First-principles data

Cs3Nb2S11 (space group C2/c) / PET-OMAD-S (machine-learned potential) / min. optical phonon freq. at Γ (imag. as negative): 19.47 cm^-1